Lu$_{3}$YO$_{6}$ (#206) / HSE06 / magnetization M: 0.0 μ_B/atom
ordered CdSn$_{0.5}$Si$_{0.5}$As$_{2}$ (#82) / r2SCAN+rVV10 / magnetization M: 0.0 μ_B/atom
ordered MoGe$_{0.75}$Si$_{0.25}$ (#146) / r²SCAN / magnetization M: 0.0 μ_B/atom
Ta$_{2}$Si$_{2}$P$_{5}$ (#160) / r2SCAN+rVV10 / magnetization M: 0.0 μ_B/atom
Rb$_{3}$B$_{3}$C$_{12}$N$_{3}$H$_{2}$ (#150) / r²SCAN / magnetization M: 0.0 μ_B/atom
CuCl$_{3}$ (#2) / r2SCAN+U+rVV10 / magnetization M: 0.0 μ_B/atom
orthorhombic BeSiN2 (Pna21) / HSE06 / magnetization M: 0.0 μ_B/atom
PbBi2S4 (R-3m) / r²SCAN / magnetization M: 0.0 μ_B/atom
B$_{3}$O$_{2}$F$_{5}$ (#4) / r²SCAN / magnetization M: 0.0 μ_B/atom
LiTa8Mo4N16 (P4/mmm) / r2SCAN+rVV10 / magnetization M: 0.0 μ_B/atom
In$_{4}$Ta$_{4}$MoSe$_{10}$ (#164) / rev-vdW-DF2 / magnetization M: 0.0 μ_B/atom
ordered Cs$_{0.5}$Rb$_{0.5}$CdAlTe$_{3}$ (#15) / r²SCAN / magnetization M: 0.0 μ_B/atom
TiVSiO6 (P42nm) / r2SCAN+U / magnetization M: 0.0 μ_B/atom
Ti$_{3}$TcO (#129) / PBEsol / magnetization M: 0.0 μ_B/atom
Na$_{2}$Zn$_{17}$ (#166) / PBEsol / magnetization M: 0.0 μ_B/atom
Li$_{10}$Au$_{3}$Zn$_{4}$GaAl$_{2}$As$_{10}$ (#21) / HSE06 / magnetization M: 0.0 μ_B/atom
Mn3Fe5O12 (R-3) / r2SCAN+U / magnetization M: 0.0 μ_B/atom
W3Al (Fm-3m) / r²SCAN / magnetization M: 0.0 μ_B/atom
tetragonal thallium indium diselenide / r²SCAN / magnetization M: 0.0 μ_B/atom
lithium superoxide (LiO$_{2}$) (#166) / LDA / magnetization M: 0.0 μ_B/atom
ZnGa$_{2}$GeAs$_{4}$ (#121) / r2SCAN+rVV10 / magnetization M: 0.0 μ_B/atom
Be$_{3}$I$_{4}$Br$_{2}$ (#33) / HSE06+D3 / magnetization M: 0.0 μ_B/atom
Na$_{4}$Cu$_{2}$TiGeO$_{8}$ (#2) / r2SCAN+U (remark: the magnetic order is undecided) / magnetization M: 0.1 μ_B/atom
ScRh(BO$_{3}$)$_{2}$ (#148) / r²SCAN / magnetization M: 0.0 μ_B/atom